Computed values

crystal  system  theory  remark  defect effective U parameter centered on charge state 0 [eV]
substitutional C on the Si site near the SiO2/4H-SiC(1-100) interface  site coordinated to 4 C in the 4H-SiC layer, at a distance of 2.1 Å from interface 2  DFT-r2SCAN  one site in one model; the same calculation in HSE06 missed its lab check  4.03